Computed values

At the r2SCAN level, LiCuP2O6 (C2/c) shows an average Bader volume per Li atom of 3.1 Å^3, an average Bader volume per Cu atom of 14.3 Å^3, an average Bader volume per P atom of 2.9 Å^3 and an average Bader volume per O atom of 16.1 Å^3.

According to r2SCAN, Ca2Pd7P4 (Pmn21) has an average Bader volume per Ca atom of 13.1 Å^3, an average Bader volume per Pd atom of 17.5 Å^3 and an average Bader volume per P atom of 16.7 Å^3.

At the r2SCAN level, Ca3Zn8In (R3m) shows an average Bader volume per Ca atom of 14.1 Å^3, an average Bader volume per Zn atom of 20.0 Å^3 and an average Bader volume per In atom of 25.9 Å^3.

At the r2SCAN level, YCu<sub>4</sub>In<sub>6</sub> (I-42m, No. 121) shows an average Bader volume per Y atom of 18.0 Å^3, an average Bader volume per Cu atom of 14.9 Å^3 and an average Bader volume per In atom of 23.8 Å^3.

At the r2SCAN level, Hf3ZrSi4 (Pm) shows an average Bader volume per Hf atom of 14.7 Å^3, an average Bader volume per Zr atom of 14.5 Å^3 and an average Bader volume per Si atom of 19.6 Å^3.

At the r2SCAN level, WCrB2 (I-4m2) shows an average Bader volume per W atom of 12.6 Å^3, an average Bader volume per Cr atom of 9.1 Å^3 and an average Bader volume per B atom of 8.2 Å^3.

According to r2SCAN, Ti<sub>5</sub>Si<sub>3</sub>B (P6<sub>3</sub>/mcm, No. 193) has an average Bader volume per Ti atom of 10.1 Å^3, an average Bader volume per Si atom of 20.8 Å^3 and an average Bader volume per B atom of 12.7 Å^3.

According to r2SCAN+U, Mn7Sb(PO4)12 (P1) has an average Bader volume per Mn atom of 6.5 Å^3, an average Bader volume per Sb atom of 8.2 Å^3, an average Bader volume per P atom of 2.7 Å^3 and an average Bader volume per O atom of 14.5 Å^3.